{"compound": "AgP₂", "space_group": "P2₁/c", "method": "PBEsol", "calculated smallest direct gap [eV]": 0.642}
{"compound": "WMo", "system": "(001) film, about 9 Å thick ({110} on the underlying cubic axes), with Ru for the outermost Mo", "method": "PBE", "DOS within ~0.2 eV of EF [states/eV per atom]": 1.074}
{"compound": "TiSn3Si4S16", "space_group": "I-4m2", "method": "PBE+D3(BJ)", "CBM effective mass [m_e]": 0.69}
{"compound": "ordered Mg₀.₈Cd₀.₂S", "space_group": "R3m", "method": "PBE", "bulk elastic modulus [GPa]": 55}
{"compound": "ordered Si₀.₅Sn₀.₅", "space_group": "P6₃/mmc", "method": "PBEsol", "volume [Å³ per atom]": 26.8}
{"compound": "Hf₂TiC₃", "space_group": "P2/m", "method": "SevenNet-l3i5 (machine-learned potential)", "bulk elastic modulus [GPa]": 236}
{"compound": "WMo2", "space_group": "Cmmm", "method": "PBE", "DOS within ~0.2 eV of EF [states/eV per atom]": 0.550}
{"compound": "B₆N₃AsP₂", "space_group": "Cm", "method": "PBEsol", "heat of formation [eV per atom]": -0.31}
{"compound": "Sc4AlN5", "space_group": "C2/m", "method": "SevenNet-0+D3(BJ) (machine-learned potential)", "bulk elastic modulus [GPa]": 230}
{"compound": "bct Sn", "space_group": "I4/mmm", "system": "In substituting for Sn, 1 in 32", "method": "PBEsol", "DOS within ~0.4 eV of EF [states/eV per atom]": 0.550}
{"compound": "GaBP2", "space_group": "P3m1", "system": "(11-20) surface, 3.5 Å film", "method": "WC", "remark": "doubtful: it includes the strain energy of another functional's geometry", "surface energy σ [J m⁻²]": 0.60}
{"compound": "VTaC₂ (101̄0)", "space_group": "R3̄m", "system": "3.6 Å slab", "method": "PBE", "DOS within ~0.2 eV of EF [states/eV per atom]": 0.600}